Simulation summary

[r2SCAN molecular dynamics] Si(111), with one H on each top Si atom, then modified (added H: 10.4 per nm²), recoil ejection of H from the surface, kick along the outward normal to the H atom, which has 1 H-Si bond to the surface and is outermost, 1.15 nm² cell at 0 K, one trajectory after a recoil of 3.809 eV: force pulling the H back (at 2.11 fs) = 3.06 eV/Å, force pulling the H back (at 4.92 fs) = 2.43 eV/Å, force pulling the H back (at 9.26 fs) = 0.76 eV/Å, force pulling the H back (at 14.45 fs) = 0.36 eV/Å
[r2SCAN molecular dynamics] initially bare Mo(110), then modified (added H: 7.2 per nm²), recoil ejection of H from the surface, kick along the outward normal to the H atom, which has 3 H-Mo bonds to the surface and is outermost, 0.84 nm² cell at 0 K, one trajectory after a recoil of 3.318 eV: force pulling the H back (at 2.19 fs) = 1.67 eV/Å, force pulling the H back (at 4.73 fs) = 2.00 eV/Å, force pulling the H back (at 7.45 fs) = 1.77 eV/Å, force pulling the H back (at 12.22 fs) = 0.65 eV/Å, force pulling the H back (at 19.29 fs) = 0.26 eV/Å